We ran r²SCAN+rVV10 with HSE06 band edges on Fddd TiSi2(111) on P63/m Si3N4(10-10) (remark: this method failed a lab check: a barrier's change between two metals on one substrate) and found that its electron injection barrier is 3.44 eV and its hole injection barrier is 2.35 eV.
When a Pd(111) contact on trigonal SiO2(01-11) is calculated with r²SCAN+rVV10 with HSE06 band edges (remark: this method failed a lab check: a barrier's change between two metals on one substrate), the electron injection barrier is 4.21 eV and the hole injection barrier is 3.65 eV. Experimentally, Pd on SiO2 (amorphous) has a Schottky barrier for electrons of 4.2 eV (film).
When monolayer Sb2Te3 on graphite is calculated with r²SCAN+rVV10 with HSE06 band edges (remark: this method failed a lab check: a barrier's change between two contacts, against spectra), the electron injection barrier is 0.202 eV and the hole injection barrier is 0.532 eV.
When a 1T'-MoTe2(001) contact on Al5C3N(0001) is calculated with r²SCAN+rVV10 with HSE06 band edges (remark: this method failed a lab check: a barrier's change between two metals on one substrate), the electron injection barrier is 1.65 eV and the hole injection barrier is 0.646 eV.
When the K–Si(001) interface is calculated with r²SCAN with HSE06 band edges, the electron injection barrier is 0.608 eV and the hole injection barrier is 0.511 eV. When K on Si is measured, the Schottky barrier for electrons is 0.73 eV ((111) face, 80 K, n-type Si, polycrystalline metal, UHV cleaved, C-V).
We ran r²SCAN+rVV10 with HSE06 band edges on I4/mcm Hf2Si(101) on Imma Zn2SnO4(100) [spinel (110)] (remark: this method failed a lab check: a barrier's change between two metals on one substrate) and found that its electron injection barrier is -0.0543 eV and its hole injection barrier is 2.87 eV.
When Fm-3m Al(111) on P212121 GeF2(101) is calculated with r²SCAN+rVV10 with HSE06 band edges (remark: this method failed a lab check: a barrier's change between two metals on one substrate), the electron injection barrier is 2.69 eV and the hole injection barrier is 2.45 eV.
We ran r²SCAN+rVV10 with HSE06 band edges on an Ag(100) contact on AgInTe2(001) (remark: this method failed a lab check: a barrier's change between two metals on one substrate) and found that its electron injection barrier is 0.557 eV and its hole injection barrier is 0.240 eV.